According to PBEsol ΔSCF on r²SCAN geometries, the (Al_Ga + Al_Ga) complex in β-Ga₂O₃ (charge 0, on the Ga site with 6 O at 1.94 to 2.08 Å, atom: O with 2 Ga at 1.87 to 2.09 Å and 2 Al at 1.95 to 2.01 Å, 2.0 Å from the defect) (remark: such values missed their lab check) has a core-level O 1s binding-energy shift (relative to the same site in the perfect crystal) of 0.08 eV and a core-level O 1s binding-energy shift (relative to the mean over O's sites in the perfect crystal) of 0.19 eV.
According to HSE06 ΔSCF on r²SCAN geometries, an O atom (neighbours Ga at 1.86 Å (which has 5 O), Ga at 1.87 Å (4 O), Zn at 1.92 Å (4 O); 3.73 Å from the defect) at interstitial H (charge -1; as H on metal; nearest metals Zn at 1.6 Å, Ga at 1.9 Å, Ga at 3.0 Å, Ga at 3.1 Å and Ga at 3.2 Å) in amorphous In-Ga-Zn oxide (In:Ga:Zn = 1:2:1) (remark: not checked against measurements; a learned potential made the glass; usually not the lowest form at this charge; without the cell's charged background, about 0.2 eV higher per unit of positive charge) has a core-level O 1s binding-energy shift (relative to its element's mean in the defect-free film) of -0.53 eV.
According to HSE06 ΔSCF on r²SCAN geometries, an O atom (neighbours Ga at 1.82 Å (which has 4 O), Zn at 1.93 Å (4 O), Zn at 2.10 Å (5 O); 2.74 Å from the defect) at interstitial H (charge -1; as H on metal; nearest metals Zn at 1.6 Å, Zn at 1.7 Å, Zn at 2.9 Å, Zn at 3.1 Å and Ga at 3.2 Å) in a-Ga-Zn-O (cation ratio Ga:Zn = 1:2) (remark: not checked against measurements; a learned potential made the glass; usually not the lowest form at this charge; without the cell's charged background, about 0.2 eV higher per unit of positive charge) has a core-level O 1s binding-energy shift (relative to its element's mean in the defect-free film) of -0.85 eV.
According to PBEsol ΔSCF on HSE06 geometries, an O atom (bonded to 3 Ga at 1.87 to 2.00 Å and 1 Zn at 2.29 Å; 2.5 Å from the defect's centre; 4.9 Å into the amorphous In3GaZn2O8 from the interface) at an O vacancy with added F (charge +1; 2.8 Å into the amorphous In3GaZn2O8 from the interface) in a stack of amorphous HfO2 on amorphous In3GaZn2O8 (remark: atoms' shifts narrowly missed their lab check; one small model of the interface) has a core-level O 1s binding-energy shift (relative to the mean line inside the amorphous In3GaZn2O8 without the defect) of 1.20 eV, an initial-state part of the O 1s shift (relative to the mean line inside the amorphous In3GaZn2O8 without the defect) of 1.04 eV and a final-state (screening) part of the O 1s shift (relative to the mean line inside the amorphous In3GaZn2O8 without the defect) of 0.16 eV.